## LiBC4N4 [P-43m]
r2SCAN+rVV10 results
density: 1.24 g/cm^3
signed distance to the hull of all other phases (positive above): 464 meV per atom
cohesive energy: 5.82 eV per atom
observed: density = 1.228 g/cm³ (cubic, calculated from X-ray cell)

## Fe3Co4Si [I4/mmm]
DFT-r2SCAN results
density: 7.97 g/cm^3
signed distance to the hull of all other phases (positive above): 13 meV per atom
cohesive energy: 5.00 eV per atom
D(EF): 0.23 per eV per atom

## Al6 Lu17 O36 Tc1 [P1, No. 1]
DFT-r2SCAN results
density: 8.60 g/cm^3
signed distance to the hull of all other phases (positive above): 63 meV per atom
cohesive energy: 6.97 eV per atom

## Bi3 Rb2 [Immm, No. 71]
r2SCAN+rVV10 results
density: 6.46 g/cm^3
signed distance to the hull of all other phases (positive above): 48 meV per atom
cohesive energy: 2.23 eV per atom
D(EF): 0.30 per eV per atom

## Nb2 Pd1 Te6 [C2/m, No. 12]
r2SCAN+rVV10 results
density: 7.36 g/cm^3
signed distance to the hull of all other phases (positive above): 31 meV per atom
cohesive energy: 4.12 eV per atom
D(EF): 0.40 per eV per atom

## As3 Ga3 Ti10 [P-62m, No. 189]
DFT-r2SCAN results
density: 5.92 g/cm^3
signed distance to the hull of all other phases (positive above): 2 meV per atom
cohesive energy: 4.76 eV per atom
D(EF): 0.55 per eV per atom

## Be1 Ga2 N4 Si1 [I-42m, No. 121]
DFT-r2SCAN results
density: 4.92 g/cm^3
signed distance to the hull of all other phases (positive above): 52 meV per atom
cohesive energy: 5.14 eV per atom

## YMn2Ga5 [I4/mmm]
DFT-r2SCAN results
density: 6.81 g/cm^3
signed distance to the hull of all other phases (positive above): 54 meV per atom
cohesive energy: 3.47 eV per atom
D(EF): 0.27 per eV per atom

## As1 Br1 Hg1 Zn1 [Pmma, No. 51]
DFT-r2SCAN results
density: 6.14 g/cm^3
signed distance to the hull of all other phases (positive above): 0 meV per atom
cohesive energy: 2.00 eV per atom

## Ca5Ge3 [I4/mcm]
r2SCAN+rVV10 results
density: 3.21 g/cm^3
signed distance to the hull of all other phases (positive above): 2 meV per atom
cohesive energy: 3.65 eV per atom
D(EF): 0.25 per eV per atom
observed: density = 3.16 g/cm³ (Cr5B3 type, single crystal, X-ray density)

## Ga35 Mn1 N36 [Cm, No. 8]
DFT-r2SCAN results
density: 6.07 g/cm^3
signed distance to the hull of all other phases (positive above): 18 meV per atom
cohesive energy: 4.45 eV per atom

## Ge2 Pd3 [Cmcm, No. 63]
DFT-r2SCAN results
density: 9.75 g/cm^3
signed distance to the hull of all other phases (positive above): 40 meV per atom
cohesive energy: 4.45 eV per atom
D(EF): 0.29 per eV per atom

## Ca1 P1 Sb1 Si1 [I212121, No. 24]
DFT-r2SCAN results
density: 3.50 g/cm^3
signed distance to the hull of all other phases (positive above): 180 meV per atom
cohesive energy: 3.72 eV per atom

## Fe4 Li9 Na8 O16 [P1, No. 1]
r2SCAN+U results
density: 2.88 g/cm^3
signed distance to the hull of all other phases (positive above): 57 meV per atom

## TlSe-type In0.5Ga0.5Te
DFT-r2SCAN results
density: 5.90 g/cm^3
signed distance to the hull of all other phases (positive above): 103 meV per atom
cohesive energy: 2.80 eV per atom

## ordered W0.25Mo0.75 [Fm-3m, No. 225]
DFT-r2SCAN results
density: 12.47 g/cm^3
signed distance to the hull of all other phases (positive above): 1 meV per atom
cohesive energy: 6.21 eV per atom
D(EF): 0.53 per eV per atom